DFT results

With optB88-vdW, we obtain for W substituting for Ir in NbIr (space group P4/mmm) (1 in 16) a DOS within ~0.4 eV of EF of 0.795 states/eV per atom.
With GAM, we obtain for a neutral vacant tin site (VSn) in Sn₃PdLa₃Ge₂ (space group #157) (27-atom simulation cell) a DOS within ~0.4 eV of EF of 0.695 states/eV per atom.
With PBEsol, we obtain for a substitutional scandium impurity at the hafnium site (ScHf) in CoHfSi (space group #62) (on 1 of 8 sublattice sites) a DOS within ~0.4 eV of EF of 0.681 states/eV per atom.
Calculations on neutral magnesium on the scandium site (MgSc) (site 2 of 2) in Ag₅Sc₄Mg (space group #123) (40-atom simulation cell) with SOGGA11 yield a DOS within ~0.4 eV of EF of 0.756 states/eV per atom.
Calculations on Cu₅Pt₃ (space group #65) with PBEsol yield a DOS within ~0.4 eV of EF of 0.727 states/eV per atom.
With PBEsol, we obtain for a substitutional carbon impurity at the nitrogen site (CN) (next to 1 Hf and 5 Zr) in ordered Hf₀.₂₅Zr₀.₇₅N (space group #12) (25% C-doped) a DOS within ~0.4 eV of EF of 0.281 states/eV per atom.
With r2SCAN+D3(BJ)-ATM, we obtain for ZnPd₂Si₂ (space group #12) a DOS within ~0.4 eV of EF of 0.284 states/eV per atom.
Calculations on a substitutional arsenic impurity at the vanadium site (As_V) in L10 IrV (space group #123) (on 1 of 16 sublattice sites) with HSE06 yield a DOS within ~0.4 eV of EF of 0.576 states/eV per atom.
Calculations on Li substituting for Au in TiAu4 (space group C2/m) (1 in 24) with PBEsol (remark: doubtful: the average over energy may be far from the value at the Fermi level itself, and can even change the other way) yield a DOS within ~0.4 eV of EF of 0.688 states/eV per atom.
With AM05, we obtain for NbHfO₄ (space group #113) a DOS within ~0.4 eV of EF of 0.568 states/eV per atom.
Calculations on a neutral vacant platinum site (VPt) (11-fold site) in NiPt₅GeSi₂ (space group #8) (27-atom simulation cell) with optB86b-vdW yield a DOS within ~0.4 eV of EF of 0.271 states/eV per atom.
With HSE06, we obtain for La₂BaSe₃ (space group #164) a DOS within ~0.4 eV of EF of 0.351 states/eV per atom.